tetragonal YGaSn (I4₁md) | r²SCAN | EFG Vzz (Y): 3.71 ×10²¹ V/m² | η of the EFG at Y: 0.31 | EFG Vzz (Ga): 3.08 ×10²¹ V/m² | η of the EFG at Ga: 0.32 | Ga NQCC (absolute value): 12.8 MHz | highest pure quadrupole resonance frequency of gallium: 6.48 MHz
orthorhombic Ag₂CuGeS₄ (Pmn2₁) | r²SCAN | EFG Vzz (Ge): 0.74 ×10²¹ V/m² | η of the EFG at Ge: 0.91 | Ge NQCC (absolute value): 3.50 MHz | highest pure quadrupole resonance frequency of germanium: 0.543 MHz
YBi3Ti3O12 (Pc) | r²SCAN | EFG Vzz (Y): -4.34 ×10²¹ V/m² | η of the EFG at Y: 0.70
monoclinic Sc₂FeGeSi (C2/m) | r²SCAN | EFG Vzz (Fe): 3.62 ×10²¹ V/m² | η of the EFG at Fe: 0.66 | EFG Vzz (Ge): 8.63 ×10²¹ V/m² | η of the EFG at Ge: 0.83 | Ge NQCC (absolute value): 40.9 MHz | highest pure quadrupole resonance frequency of germanium: 6.42 MHz
MgAg2Ga (P63/mmc) | r²SCAN | EFG Vzz (Mg): -0.40 ×10²¹ V/m² | η of the EFG at Mg: 0.00 | Mg NQCC (absolute value): 1.91 MHz | highest pure quadrupole resonance frequency of magnesium: 0.573 MHz | EFG Vzz (Ag): -2.05 ×10²¹ V/m² | η of the EFG at Ag: 0.00
monoclinic CsAcCoO₄ (P2₁/m) | r2SCAN+U | EFG Vzz (Cs): 4.76 ×10²¹ V/m² | η of the EFG at Cs: 0.33 | Cs NQCC (absolute value): 0.395 MHz | highest pure quadrupole resonance frequency of cesium: 0.084 MHz | EFG Vzz (Co): -5.73 ×10²¹ V/m² | η of the EFG at Co: 0.16
Ca2Pt2O7 (Fd-3m) | r²SCAN | EFG Vzz (Ca): -6.17 ×10²¹ V/m² | η of the EFG at Ca: 0.00 | Ca NQCC (absolute value): 6.09 MHz | highest pure quadrupole resonance frequency of calcium: 1.31 MHz
Sr6ScCr(BO3)6 (R-3) | r2SCAN+U | EFG Vzz (B): 2.70 ×10²¹ V/m² | η of the EFG at B: 0.18 | B NQCC (absolute value): 2.65 MHz | highest pure quadrupole resonance frequency of boron: 1.33 MHz
monoclinic Ba₂ZnInN (P2₁/m) | r2SCAN+rVV10 | EFG Vzz (Zn): -13.7 ×10²¹ V/m² | η of the EFG at Zn: 0.54 | Zn NQCC (absolute value): 40.4 MHz | highest pure quadrupole resonance frequency of zinc: 11.5 MHz | EFG Vzz (In): -22.6 ×10²¹ V/m² | η of the EFG at In: 0.59
hexagonal LaY₅Al₃ (P6̄2m) | r²SCAN | EFG Vzz (La): 10.0 ×10²¹ V/m² | η of the EFG at La: 0.00 | La NQCC (absolute value): 50.0 MHz | highest pure quadrupole resonance frequency of lanthanum: 10.7 MHz
monoclinic AgInTeSe (Cc) | r2SCAN+rVV10 | EFG Vzz (Ag): 2.26 ×10²¹ V/m² | η of the EFG at Ag: 0.57 | EFG Vzz (In): -0.46 ×10²¹ V/m² | η of the EFG at In: 0.85 | In NQCC (absolute value): 8.59 MHz | highest pure quadrupole resonance frequency of indium: 1.35 MHz
Ra2Fe(HP2O7)(P2O7) (P1) | r2SCAN+U | EFG Vzz (Fe): 1.47 ×10²¹ V/m² | η of the EFG at Fe: 0.34 | EFG Vzz (H): 1.84 ×10²¹ V/m² | η of the EFG at H: 0.18 | H NQCC (absolute value): 0.127 MHz | highest pure quadrupole resonance frequency of hydrogen: 0.101 MHz